r²SCAN predicts that the (10-12) surface of ScZr2SnN2 (P63/mmc) has a work function of 3.4 eV.